Calculated properties

TiPtGa in P63/mmc, (11-20) surface, 4.4 Å film / PBEsol / surface energy: 1.78 J m⁻²
monoclinic Ti3Se4 (110) in C2/m, slab thickness = 13.3 Å / PBEsol / surface energy: 0.89 J m⁻²
MgZnO2 in C222, neutral Zn vacancy (site 1 of 2), 24-atom cell / PBEsol+D3 / cell spin magnetic moment: 2 Bohr magnetons / maximum atom-resolved spin moment: 0.280 Bohr magnetons
orthorhombic ordered ZnSe0.4Te0.6 in Imm2 / LDA (remark: doubtful: it includes the strain energy of another functional's geometry) / ΔHf: -0.36 eV/atom
hexagonal Zn4Ni3 in P63/m, Au replacing Zn (Au_{Zn}) (next to 9 Ni and 3 Zn), 1 of 16 replaced / r2SCAN+SOC (remark: doubtful: it includes the strain energy of another functional's geometry) / substitutional energy: 0.52 eV
monoclinic TiCsTeSe in Cc / SCAN+rVV10 / magnetic moment: 0.25 μB/atom
monoclinic SnAl5W2Hf4 in Cm, closely spaced dopants / mBEEF / density of states within about 0.4 eV of the Fermi energy: 0.587 states/eV per atom
RuIr2NiAl4 in P4mm / r2SCAN / density of states within about 0.4 eV of the Fermi energy: 0.238 states/eV per atom
Bi2MgTe4, Sn replacing Bi (Sn_{Bi}) in a sheet, 1 of 8 replaced / PBEsol (remark: doubtful: it includes the strain energy of another functional's geometry) / substitutional energy: 0.24 eV
Pt2TaMg, (110)-cut slab, around 12 Å in thickness / HSE06 / density of states within about 0.2 eV of the Fermi energy: 0.467 states/eV per atom
monoclinic AlGa5NP5 in Pm, neutral P monovacancy (V_{P}) (site 5 of 5), 24 atoms per supercell / DD-r2SCANH (remark: doubtful) / cell spin magnetic moment: 0.250 Bohr magnetons / maximum atom-resolved spin moment: 0.046 Bohr magnetons
tetragonal TlCs2Cl5 in I4mm / LDA (remark: doubtful: it includes the strain energy of another functional's geometry) / ΔHf: -1.67 eV/atom